r²SCAN ΔSCF predicts that a Zn atom (neighbours O at 1.96, 1.96, 2.00, 2.14 and 2.34 Å; nearest metal Ga at 2.80 Å; 3.02 Å from the defect) at interstitial H (charge +1; as a hydroxyl; nearest metals Zn at 2.4 Å, In at 2.7 Å, Zn at 2.9 Å, Ga at 3.0 Å and Zn at 3.0 Å) in a-InGaZnO4 cooled at a rate of 3 × 10¹² K/s (remark: not checked against measurements; a learned potential made the glass; includes a lasting rearrangement of the glass; without the cell's charged background, about 0.2 eV higher per unit of positive charge) has a Zn 2p core-level binding energy shift relative to the Zn average in the defect-free film of -0.18 eV.